First-principles data

Calculations on a surface Hf atom (bonded to 3 O and 4 F, and to O of the adsorbate; 2.1 Å below the adsorbate-free surface's top heavy atom) beside intact adsorbed iPrOH on fluorinated monoclinic HfO2(-111), with 18.3 F per nm² (coverage 0.76 per nm²) with PBEsol ΔSCF on r2SCAN+rVV10 geometries (remark: its lab check passed, but had no case like this; the surface is metastable, as it has a lower form; a bond of the surface opens; less sure for a transition metal in a compound) yield a Hf 4f7/2 CLS relative to the substrate component of 0.92 eV.